Simulation summary

| compound | space group | theory | compression modulus [GPa] |
|---|---|---|---|
| Sr2NiO3 | Immm | r²SCAN+U | 116 |
| LiSc7B8O4 | P-3m1, #164 | DFT (r2SCAN) | 156 |